DFT results

## NaLi$_{2}$H$_{3}$ in P$\bar{3}$m1, under uniaxial strain of -1% in the [11$\bar{2}$0] direction
GLLB-SC results
theoretical E$_{gap}$: 7.5 eV

## MoSTe in R3m, under an applied pressure of 2 GPa
DFT-LDA results
volume: 20 Å³/atom

## BaAl2TiO6 in R32
GGA-PBE results
E$_{f}$: -2.7 eV/atom

## In$_{5}$N$_{2}$Sb$_{3}$ in I$\bar{4}$m2, biaxially strained by +0.8% in the (001) plane
GGA-PBE results
strain component in the direction normal to (001): -1.206 %